Computed values

Q: What does HSE06+D3(BJ) give for ordered Sr0.5Ca0.5H2 (010) (Pmc21) (6.9-Å-thick slab)?
A: The E_vac − E_VBM is 4.6 eV.

Q: What does GGA-PBEsol give for CaH6OsSr (F-43m)?
A: The m_e* is 0.70 m_e.

Q: What does PET-OMAD-S (machine-learned potential) give for MoW2 (10-10) (P-3m1) (11.6-Å-thick slab)?
A: The surface energy is 3.6 J m⁻².

Q: What does HSE06@PBE give for the (100) surface of SnGeO4 (Cmmm) (9.7 Å film)?
A: The E_vac − E_VBM is 9.1 eV.

Task: estimate the r²SCAN result for the (100) surface of YAgTe2 (P-421m) (10.4 Å film).
Answer: E_vac − E_VBM 5.4 eV

Task: estimate the GGA-PBE result for substitutional Fe on the Co site (site 2 of 2) in Co3NiSi8 (Fmmm) (1 in every 6 substituted).
Answer: substitution energy E_sub 0.5 eV

Task: estimate the CHGNet 0.3.0 (machine-learned potential) result for L10 GaMn (P4/mmm).
Answer: average volume per atom 14 Å3/atom

Q: What does PBE+D3(BJ) give for substitutional C on the N site in GeMgN2 (R-3m) (1 in every 14 substituted) (remark: doubtful: it includes the strain energy of another functional's geometry)?
A: The substitution energy E_sub is 3.8 eV.

Q: What does GGA-PBEsol give for the (001) surface of galena (PbS) (11.8-Å-thick slab)?
A: The ⟨d_NN⟩ is 2.720 angstrom, the film thickness t from the outermost nuclear positions is 8.752 angstrom and the minimum nearest-neighbour distance is 2.713 angstrom.

Task: estimate the GGA-PBE result for O8TiV2W (Pm) (remark: doubtful: it includes the strain energy of another functional's geometry).
Answer: formation enthalpy -2.4 eV per atom

Q: What does optB88-vdW give for Al substituting for Zn (site 2 of 2) in MgCdZn2S4 (R3m) (1 in 8) (remark: doubtful)?
A: The substitution energy E_sub is 0.6 eV.

Q: What does GGA-PBE give for ordered Hf0.5Zr0.5O2 (010) (Pmmn) (3.6-Å-thick slab)?
A: The ⟨d_NN⟩ is 1.994 angstrom, the film thickness t from the outermost nuclear positions is 1.919 angstrom and the minimum nearest-neighbour distance is 1.990 angstrom.